| Crystal | Space group | Case | Theory | Remark | Substitution energy [eV] |
|---|---|---|---|---|---|
| In₅Rh | Pmma, orthorhombic | silver substitutional on indium (site 1 of 4), 1 of 20 replaced | r²SCAN | - | 0.38 |
| lautite (CuAsS) | Pnma, orthorhombic | phosphorus substitutional on arsenic, 1 of 16 replaced | HSE | - | -0.05 |
| half-Heusler RuVSb | - | iridium substitutional on ruthenium, 1 of 8 replaced | GGA-PBEsol | - | -0.24 |
| L12 PtFe₃ | - | palladium substitutional on platinum, 1 of 8 replaced | MACE-MPA-0 (machine-learned potential) | - | 0.55 |
| hexagonal Ga2S3 | P61 | Cu substituting for Ga (site 1 of 2), 1 in 12 | SevenNet-l3i5 (machine-learned potential) | - | 2.00 |
| Ga₃P₂As | P3m1, trigonal | cadmium substitutional on gallium (site 4 of 6), 1 of 18 replaced | r2SCAN+D3(BJ) | - | 1.35 |
| AlCu₄Sc | F-43m, cubic | tin substitutional on aluminum, 1 of 4 replaced | LDA | doubtful: it includes the strain energy of another functional's geometry | 0.12 |
| Al₂Co | P4/mmm, tetragonal | germanium substitutional on aluminum, 1 of 16 replaced | BEEF-vdW | doubtful: it includes the strain energy of another functional's geometry | 0.61 |
| auricupride (Cu₃Au) | - | palladium substitutional on gold, 1 of 8 replaced | HSE | doubtful | -0.51 |
| Ga₈CuMg₂ | Cmmm, orthorhombic | aluminum substitutional on gallium (site 2 of 3), 1 of 24 replaced | r²SCAN | - | -0.01 |
| Pt3Al | P4/mbm | Sn substituting for Pt (site 3 of 3), 1 in 24 | HSE | doubtful: a label or description may not fit the structure that was computed | -0.56 |
| ZnNi₄U | F-43m, cubic | hafnium substitutional on uranium, 1 of 4 replaced | r2SCAN+SOC | - | -0.84 |
| Ca₃V₂O₈ (calcium orthovanadate) | C2/m, monoclinic | titanium substitutional on vanadium, 1 of 8 replaced | GGA-PBEsol | - | 1.46 |
| Sn₂TiZrS₈ | P2/m, monoclinic | chlorine substitutional on sulfur (next to 2 Sn and 1 Ti), 1 of 16 replaced | rVV10 | - | -1.21 |
| Al₇Cu | Cm, monoclinic | lead substitutional on aluminum (next to 8 Al and 4 Cu), 1 of 42 replaced | rMS-RPBEl | doubtful: it includes the strain energy of another functional's geometry | 1.31 |
| SnCdAg₂Se₄ | Pm, monoclinic | zinc substitutional on cadmium, 1 of 4 replaced | r2SCAN+D3(BJ) | doubtful: it includes the strain energy of another functional's geometry | -0.29 |